compound & space group & case & functional & remark & result \\
\hline
Ga2AlP2As & P3m1 & - & HSE06@PBE & - & calculated band gap 2.2 eV \\
LiAgF2 & R-3m & - & DFT (r2SCAN) & - & mean electronic relative permittivity 3.516; long-wavelength refractive index (mean over directions) 1.875; birefringence (extraordinary less ordinary index) -0.223 \\
SnBiSbS4 & I-4m2 & - & PET-OMAD-S (machine-learned potential) & - & volume 24 Å³/atom \\
ordered YIn0.5Ga0.5O3 & P-6m2 & -1% (0001) biaxial strain & MACE-MPA-0 (machine-learned potential) & - & volume 14 Å³/atom \\
ordered Cd2MnSe1.5Te1.5 & Pm & - & DFT (r2SCAN) & - & net magnetic moment 0.8 μB/atom \\
Ga2NP & P-6m2 & - & rVV10 & - & volume 21 Å³/atom \\
ScTiInC & P-6m2 & +3.6% shear strain between [0001] and [11-20] & DFT (PBE) & - & density of states within about 0.2 eV of the Fermi level 0.625 states/eV per atom; energy relative to the unstrained cell 3.663 meV/atom; shear stress 1.886 GPa \\
Mn7Co & Im-3m & - & DFT (PBE) & doubtful & formation energy 0.1 eV/atom \\